## Cu4InLu (No. 216), +3.6% biaxial strain in the (001) plane, other dimensions held
PBEsol results
remark: without LO-TO splitting
highest Γ-point phonon frequency: 247 cm-1

## As2Se3 (No. 12), +3% uniaxial strain along [100]
PET-OMat-S+D3(BJ) (machine-learned potential) results
remark: without LO-TO splitting
highest Γ-point phonon frequency: 246 cm-1